DFT results

GGA-PBE gives a sheet of Fe3NiS4 (remark: doubtful: the cell and its end members may not have kept one structure) an energy of mixing from FeS and NiS as such sheets of -28.04 meV/atom.